Simulation summary

r2SCAN+rVV10, averaged at 300 K gives In2Se2Sr (R-3m) an avg. m_h* of 0.43 m0.
a calculation of effective masses (r2SCAN on HSE06's structure, without spin-orbit coupling) predicts that MgO (Fm-3m) has an avg. m_h* of 2.24 m0, an electron effective mass for density of states calculations of 0.37 m0, a minimum directional electron effective mass of 0.37 m0, a heaviest principal electron mass of 0.37 m0, a vertical energy gap from the conduction band edge to the next band up of 5.00 eV and a m*_DOS,h of 5.03 m0.
r2SCAN+rVV10, averaged at 300 K predicts that Ag2HgI2S (Cmc21) has an avg. m_h* of 1.68 m0.
r2SCAN+D4, averaged at 300 K gives BC2N (Pmm2) an avg. m_h* of 0.36 m0.
r2SCAN+rVV10, averaged at 300 K gives AsI2LaMg (P3m1) an avg. m_h* of 1.22 m0.
r2SCAN+rVV10, averaged at 300 K gives defect chalcopyrite Ga2HgS4 (I-4) an avg. m_h* of 1.09 m0.
r2SCAN+rVV10, averaged at 300 K predicts that HfS3Zn (Cmc21) has an avg. m_h* of 1.20 m0.
r2SCAN, averaged at 300 K gives Ba2BiO6Pa (R-3) an avg. m_h* of 1.01 m0.
a calculation of effective masses (r2SCAN on HSE06+D3's structure, without spin-orbit coupling) predicts that alpha-INZr (Pmmn) has an avg. m_h* of 0.43 m0, an electron effective mass for density of states calculations of 1.26 m0, a minimum directional electron effective mass of 0.30 m0, a vertical energy gap from the conduction band edge to the next band up of 1.80 eV, a m*_DOS,h of 0.64 m0 and a hole effective mass in the lightest direction of 0.18 m0.
r2SCAN, averaged at 300 K predicts that Li2O4PbSi (I-42m) has an avg. m_h* of 1.03 m0.
r2SCAN, averaged at 300 K predicts that zinc blende CoO has an avg. m_h* of 3.32 m0.
r2SCAN+rVV10, averaged at 300 K gives Br2PdSe (P-1) an avg. m_h* of 1.28 m0.
r2SCAN+rVV10, averaged at 300 K predicts that Li2Ba3CuAs3 (P-6m2) has an avg. m_h* of 0.43 m0.
r2SCAN, averaged at 300 K gives half-Heusler LiMgSb (F-43m) an avg. m_h* of 0.41 m0.
r2SCAN, averaged at 300 K predicts that HgI4Zn (P-4m2) has an avg. m_h* of 1.22 m0.
r2SCAN+rVV10, averaged at 300 K gives beta-GaS (P63/mmc) an avg. m_h* of 0.54 m0.